{"formula": "amorphous In-Ga-Zn-O (In:Ga:Zn = 5:1:3)", "case": "H atom (neighbours Zn at 1.68 Å (which has 4 O), In at 1.74 Å (4 O); nearest O at 2.44 and 2.45 Å) at interstitial H (charge -1; as H on metal; nearest metals Zn at 1.7 Å, In at 1.7 Å, Zn at 2.5 Å, In at 3.1 Å and In at 3.3 Å)", "xc": "LAK on r2SCAN geometries", "remark": "such values missed their lab check, which had only other elements; a learned potential made the glass; usually not the lowest form at this charge", "²H quadrupolar coupling constant (C_Q) [MHz]": 0.098, "EFG tensor asymmetry": 0.05}